3C-SiC, phosphorus on the silicon site (PSi), 3C polytype, +1 charge state, T<sub>d</sub> symmetry
functional: DFT (r2SCAN)
average P–C bond length over 4 bonds to the defect P: 1.823 Å
net integrated spin magnetization: 0 μB